Calculated properties

Cs1 Li1 S1 (P6̄m2)
functional: MACE-MPA-0 (machine-learned potential)
lowest q = 0 optical phonon frequency ν_opt (minus sign if imaginary): 85.12 cm^-1

C2 Fe2 La1 (I4/mmm)
functional: DFT (r2SCAN)
remark: without LO-TO splitting
highest phonon wavenumber at q = 0 (without LO–TO splitting): 598 cm^-1

Al4 As2 Ga1 P3 (R3m)
functional: hybrid DFT (HSE06)
average electron effective mass: 0.33 m₀

Pt2 Ru1 V1 (P4/mmm)
functional: DFT (r2SCAN)
remark: doubtful
a-axis lattice constant: 3.793 Å
c lattice constant: 3.956 Å
mass density: 15.82 g/cm³
average distance from each atom to its closest neighbor: 2.682 Å
average distance between Pt and its 12 nearest neighbours: 2.721 Å

Ag1 Mg3 Zn2 (Amm2)
functional: MACE-MPA-0 (machine-learned potential)
B0: 48 GPa

Mo1 Si2 V1 (P2/m)
functional: LAK
remark: doubtful: it includes the strain energy of another functional's geometry
E_f: -0.10 eV/atom

Th4N4Br3Cl (I4mm)
functional: DFT (r2SCAN)
E_f: -2.33 eV/atom

Cu1 Pt2 Zn5 (I4/mmm)
functional: DFT (r2SCAN)
volume per atom: 13.7 Å3/atom